Ta4Co3IrGe4 [#160] by hybrid DFT (HSE06) (remark: doubtful: the average over energy may be far from the value at the Fermi level itself, and can even change the other way) => density of electronic states g(E) within roughly 0.4 eV on either side of the Fermi level 0.298 states/eV per atom
Ga7Te10 [R32], Pt substituting for Te (site 3 of 5), 1 in 20 by BEEF-vdW (remark: doubtful: it includes the strain energy of another functional's geometry) => ΔE_sub 0.85 eV
KIrF6 [#166] by DFT (PBEsol) => volume 15.4 Å³/atom
BeAcGeH [#156], neutral Ge-on-Be antisite, 36-atom supercell, referenced to the pure elements by DFT (PBEsol) => ΔE_f 0.64 eV
RbNiInCl6 [#149] by r2SCAN+rVV10 => highest spin magnetic moment among all atomic sites 1.630 μB
La2Zn5Al3 [C222], Si substituting for Al (5-fold site), 1 in 9 by r2SCAN+SOC => density of electronic states g(E) within roughly 0.4 eV on either side of the Fermi level 0.385 states/eV per atom
NiPt3Ge2 [#26] by SOGGA (remark: doubtful: it relaxed to a cell whose proportions differ from the given one's by over 8%) => volume 14.4 Å³/atom
CaPtGa2(0 0 1) [#63], slab thickness = 3.5 Å by hybrid DFT (HSE06) => density of electronic states g(E) within roughly 0.2 eV on either side of the Fermi level 0.366 states/eV per atom